{"formula": "Al2AsSb(11-20)", "sg": "R3m", "case": "t_film = 10.5 Å", "xc": "DFT-PBEsol", "specific surface energy [J/m²]": 0.65}